crystal  case  functional  remark  result
bare W(110)  HfI4 adsorbed on a full inhibitor layer of ethanol (bound by EtOH → C2H5O* + ½ H2; 6.7 per nm²), less one molecule per cell,, 1.48 nm² cell  transition-state theory on r²SCAN+rVV10  not checked against measurements; the reference layer relaxed to a lower form; with estimated vibrations  log10 of the rate constant of molecular desorption in s⁻¹ (150 °C) 12.4
clean Ru(0001) surface  HfI4 adsorbed on a full inhibitor layer of butanethiol (bound by BuSH → C4H9S* + ½ H2; 5.7 per nm²), 1.57 nm² of surface per supercell  transition-state theory on optB88-vdW//r²SCAN+rVV10  not checked against measurements; with estimated vibrations  log10 of the rate constant of molecular desorption in s⁻¹ (150 °C) 11.9; log10 of the rate constant of molecular desorption in s⁻¹ (250 °C) 13.0
OH-terminated amorphous SiO2 (4.1 OH nm⁻²)  tricarbonyl(trimethylenemethane)ruthenium adsorbed on a full inhibitor layer of methanesulfonic acid (bound by MeSO3H + OH* → CH3SO3* + H2O; 3.4 per nm²), 1.45 nm² of surface per supercell  transition-state theory on rev-vdW-DF2//r²SCAN+rVV10  not checked against measurements; one patch of a glass that a learned potential made; the slab has a lower form; with estimated vibrations  log10 of the rate constant of molecular desorption in s⁻¹ (150 °C) 12.5
Si(100)-(2×1):H with one H per dimer atom  aniline adsorbed, 1.18 nm² of surface per supercell  transition-state theory on HSE06-D3(BJ)//r²SCAN+rVV10  not checked against measurements  log10 of the rate constant of molecular desorption in s⁻¹ (150 °C) 11.7; log10 of the rate constant of molecular desorption in s⁻¹ (250 °C) 12.6